Simulation summary

formula; system; theory; remark; net s spin on the atom (in its PAW sphere) [electrons]; net p spin on the atom (in its PAW sphere) [electrons]; net d spin on the atom (in its PAW sphere) [electrons]
amorphous In-Ga-Zn-O (In:Ga:Zn = 1:4:1); "Ga atom (neighbours O at 1.83, 1.85, 1.88 and 1.89 Å; nearest metal Ga at 3.02 Å; 4.37 Å from the defect) at an O vacancy holding one H (charge 0; as H on metal; the missing O was bonded to 2 Ga and 1 Zn; nearest metals Ga at 1.8 Å, Ga at 2.0 Å, Zn at 2.1 Å, Ga at 2.9 Å and Ga at 3.6 Å)"; HSE06 on r²SCAN geometries; "a learned potential made the glass; it may ionize in a larger cell; this form is never the stable one in HSE06"; 0.011; 0.006; 0.001